First-principles data

Compound & System & Method & Remark & Result \\
\hline
hydroxylated α-cristobalite SiO₂(101) (single silanols, 4.9 OH/nm²) & band of the symmetric Mo-Cl stretch of Cl bonded to Mo (one mode per cell) at the reacting site before the step O-MoCl4* + BEt3 → O-MoEtCl3* + BEt2Cl (earlier: MoCl5 binds at O-H and loses Cl as HCl), cell area 1.6 nm² & r2SCAN+rVV10 & not checked against measurements; less sure, as it couples to atoms that were held & IR intensity per cell with the field normal to the surface 19 km/mol \\
Si(100)-(2×1), with one OH and one H on each dimer, and every OH on the same side of the row & band of the Hf-N stretch of N bonded to two C and Hf (3 modes per cell) at the reacting site after the step O-H* + Hf(NEtMe)4 → O-Hf(NEtMe)3* + HNEtMe, 1.2 nm² cell & rev-vdW-DF2 & not checked against measurements; the product may have lower forms & IR intensity per cell with the field normal to the surface 2.2 km/mol \\
a-HfO₂ (6.7 OH/nm²) & band of the bend of OH bonded to two Hf (the highest in wavenumber of 6 such; one mode per cell) at the reacting site before the step O-H* + O-HfCl3* → (O)2HfCl2* + HCl (earlier: HfCl4 binds at O-H and loses Cl as HCl), cell area 1.2 nm² & GGA-PBEsol & not checked against measurements; one small patch, and a learned potential made the glass & IR intensity per cell with the field normal to the surface 4.9 km/mol \\
hydroxylated (0001) surface of α-Al₂O₃ at a bridging OH coverage of 15.3 nm⁻² & band of the rock of CH3 bonded to Si (mixed with the antisymmetric Si-C stretch of CH3 bonded to Si; the 3rd highest in wavenumber of 3 such; 2 modes per cell) at the reacting site before the step O-SiMe3* + TiCl4 → O-TiCl3* + SiMe3Cl (earlier: SiMe3(NMe2) binds at O-H and loses NMe2 as HNMe2), cell area 1.4 nm² & GGA-PBEsol & not checked against measurements & IR intensity per cell with the field normal to the surface 1.5 km/mol \\
β-Si₃N₄(0001) with NH₂ and NH coverages of 6.0 and 6.0 nm⁻² & band of the Si-N stretch of NH2 bonded to Si (mixed with the motion of the slab's own bonds; the lower in wavenumber of 2 such; one mode per cell) at the reacting site after the step N-H* + Hf(NEtMe)4 → N-Hf(NEtMe)3* + HNEtMe, cell area 1.5 nm² & r2SCAN+rVV10 & not checked against measurements; the product may have lower forms; less sure, as it couples to atoms that were held & IR intensity per cell with the field normal to the surface 18 km/mol \\
a-InGaZnO₄ (6.9 OH/nm²) & band of the bend of OH bonded to Ga (the lower in wavenumber of 2 such; one mode per cell) at the reacting site before the step O-GaMe2* + H2O → O-GaMe(OH)* + CH4 (earlier: GaMe3 binds at O-H and loses Me as CH4), cell area 1.2 nm² & GGA-PBEsol & not checked against measurements; one small patch, and a learned potential made the glass; noisy force constants; rough, from few k-points & IR intensity per cell summed over both in-plane directions 84 km/mol \\
Mo(110) (clean) & band of the bend of CH bonded to two C and two Mo (mixed with the bend of CH bonded to two C and Mo; C-C stretch of CH bonded to two C and two Mo; the 6th highest in wavenumber of 7 such; 2 modes per cell) at the reacting site after the step RuCp2 → Ru(C5H5)* + C5H5*, cell area 1.1 nm² & GGA-PBEsol & not checked against measurements; the product may have lower forms & IR intensity per cell with the field normal to the surface 0.1 km/mol \\
Ru(0001), with a quarter layer of O in hcp hollows (2×2) & band of the C-H stretch of CH3 bonded to N (the higher in wavenumber of 2 such; one mode per cell) at the reacting site after the step SiMe3(NMe2) → SiMe3* + NMe2*, cell area 1.0 nm² & rev-vdW-DF2 & not checked against measurements; the product may have lower forms & IR intensity per cell with the field normal to the surface 14 km/mol \\